crystal, symmetry, functional, result
La4BCl4, C2/m, r2SCAN+rVV10, nearest-neighbour bond length d(La–B) 2.66 Å; nearest-neighbour bond length d(La–Cl) 2.93 Å
PaSr2Na3Te6, C2/m, r2SCAN+rVV10, average net Bader charge per Na atom 0.86 e; average net Bader charge per Sr atom 1.46 e; average net Bader charge per Pa atom 1.97 e; average net Bader charge per Te atom -1.24 e
CsTl2UBr6, P21/c, r2SCAN+U, nearest-neighbour bond length d(U–Br) 2.92 Å; nearest-neighbour bond length d(Tl–Br) 3.27 Å; nearest-neighbour bond length d(Cs–Br) 3.49 Å
C7H6N2O5, Cc, r2SCAN+rVV10, heat of formation -0.15 eV/atom
CsSe2, C2/c, r2SCAN+rVV10, R(450 nm) 21 %; R(550 nm) 25 %; R(633 nm) 23 %; R(650 nm) 22 %
Hf2Zr3Rh, Cmmm, r2SCAN, R(450 nm) 53 %; R(550 nm) 56 %; R(633 nm) 60 %; R(650 nm) 61 %
VSnTlCl6, P312, r2SCAN+U+rVV10, occupation n_6s per Tl atom 2.0; centroid of the occupied Tl 6s PDOS (E_VBM = 0) -3.83 eV; occupation n_6p per Tl atom 0.7; occupation n_5s per Sn atom 1.9; centroid of the occupied Sn 5s PDOS (E_VBM = 0) -4.89 eV; occupation n_5p per Sn atom 1.3
AuCo2Ti2, P4/mbm, r2SCAN, free-carrier plasma energy without interband screening 2.70 eV; minimum Drude plasma frequency over polarization directions 2.48 eV; position of the lowest plasmon resonance 11.76 eV; solar absorptance at zero transmittance 42 %; visible light transmission (VLT) through a 10 nm film 17 %; width of the energy range where the principal components of Re ε differ in sign 0.00 eV
Hf2ZnSb3, P-4m2, r2SCAN, plasma frequency 3.94 eV; root-mean-square Fermi velocity 5.49 ×10⁵ m/s; product of electrical resistivity ρ and carrier mean free path λ 18.7 ×10⁻¹⁶ Ω m²; smallest principal plasma frequency 2.58 eV; max. plasma freq. 4.47 eV; resistivity–mean free path product along the best axis 15.0 ×10⁻¹⁶ Ω m²
CoNi2TeO6, R3, r2SCAN+U, bulk modulus 176 GPa
tetragonal perovskite bismuth cobaltite, -, r2SCAN+U, nearest-neighbour bond length d(Co–O) 1.75 Å; nearest-neighbour bond length d(Bi–O) 2.27 Å
GaPd6Ba2Ge, C2/m, r2SCAN, average net Bader charge per Ba atom 1.33 e; average net Bader charge per Pd atom -0.52 e; average net Bader charge per Ga atom 0.33 e; average net Bader charge per Ge atom 0.14 e
HfPt4Zn2Ga, P4/mmm, r2SCAN, density of states at the Fermi level with spin-orbit coupling 0.25 per eV per atom
Ca5SrTe6, C2/m, r2SCAN+rVV10, stiffness coefficient c46 9.8 GPa
Ti5Co4Ag, P4/mmm, r2SCAN, plasma frequency 3.43 eV; root-mean-square Fermi velocity 3.25 ×10⁵ m/s; product of electrical resistivity ρ and carrier mean free path λ 14.8 ×10⁻¹⁶ Ω m²; smallest principal plasma frequency 2.82 eV; max. plasma freq. 3.69 eV; resistivity–mean free path product along the best axis 12.6 ×10⁻¹⁶ Ω m²
Zn3V2Nb4C3, C2/c, r2SCAN, occupation n_4d per Nb atom 4.3; barycentre of the filled part of the Nb 4d band referenced to the Fermi energy -2.92 eV; occupation n_3d per V atom 3.9; barycentre of the filled part of the V 3d band referenced to the Fermi energy -2.24 eV; occupation n_3d per Zn atom 9.9; barycentre of the filled part of the Zn 3d band referenced to the Fermi energy -6.99 eV